Calculated properties

GGA-PBE gives neutral tin on the manganese site in C1b AuMnSn (24 atoms per supercell) a near-Fermi-level density of states (DOS, window half-width ≈ 0.4 eV) of 0.328 states/eV per atom, a spin polarization P close to the Fermi level of 10.87 %, a net spin magnetization integrated over the cell of 29.05 μB and a largest atomic spin magnetic moment of 4.032 μB. vdW-DF-cx gives Ti3Co3Ge2Si in P3 (remark: doubtful: the average over energy may be far from the value at the Fermi level itself, and can even change the other way) a near-Fermi-level density of states (DOS, window half-width ≈ 0.4 eV) of 0.741 states/eV per atom.